First-principles data

[r2SCAN+rVV10] monoclinic HfO2(-111) chlorinated to 2.3 Cl/nm² at terminal sites and 6.9 Cl/nm² at bridging sites, reaction Ru(dmbd)(CO)3 → Ru(dmbd)(CO)2* + CO (Ru(dmbd)(CO)3 = tricarbonyl(2,3-dimethylbutadiene)ruthenium), 1.31 nm² periodic slab model (remark: includes the strain of a crowded layer): Ru–Cl separation at the saddle point for the bond that forms = 2.97 Å, dTS(Ru–C) of the bond cleaved in the reaction = 2.68 Å, lower bound on the magnitude of the imaginary vibrational frequency at the transition state = 99 cm⁻¹, zero-point correction to the TS energy referenced to the separated reactants = -0.05 eV